Computed values

| Crystal | Symmetry | Functional | Magnetic moment [μB/atom] |
|---|---|---|---|
| CrV4S8 | P63/mmc | r2SCAN | 0.00 |
| tetragonal VCrMn | P4mm | r2SCAN | 0.07 |
| orthorhombic Fe2PtCu | Pmmn | r2SCAN | 1.59 |
| rhombohedral Ca3CrTa3N8 | R-3m | r2SCAN | 0.00 |
| monoclinic LiCo(CO3)(PO4) | P21 | r2SCAN+U | 0.00 |
| triclinic RbUI2Br8 | P-1 | r2SCAN+rVV10 | 0.00 |
| hexagonal Fr2GdF6 | P-62m | r2SCAN | 0.89 |
| monoclinic NiH2I2 | C2/m | r2SCAN+U+rVV10 | 0.00 |
| LaMn6Al6 | Imm2 | r2SCAN | 0.00 |
| orthorhombic Mn2Ni5Pt | Pbam | r2SCAN | 1.38 |
| orthorhombic MnCo3Ga2 | Cmmm | r2SCAN | 0.00 |
| Na2Ru(OH)6 | P-3 | r2SCAN+rVV10 | 0.00 |
| BaSrMnSe3 | Cmcm | r2SCAN+rVV10 | 0.00 |
| triclinic Ti5Ta4W2 | P-1 | r2SCAN | 0.00 |
| monoclinic BiCu2RuO6 | C2/c | r2SCAN+U | 0.10 |
| V2S3 | P21/m | r2SCAN | 0.00 |
| monoclinic PbMnInCl5 | C2/c | r2SCAN+U+rVV10 | 0.00 |
| SrLaMgRuO6 | Pc | r2SCAN | 0.00 |
| trigonal GdCrSeO6 | P-31c | r2SCAN+U | 0.00 |
| Gd2Sc2Ge2C | I4/mmm | r2SCAN | 0.00 |
| Na3Mn3FeS8 | R-3m | r2SCAN | 0.41 |
| HfZr3Mn8 | R3m | r2SCAN | 0.39 |
| orthorhombic Ni2Rh | Immm | r2SCAN | 0.87 |
| tetragonal SrCu2(BO3)2 | I-42m | r2SCAN+U | 0.00 |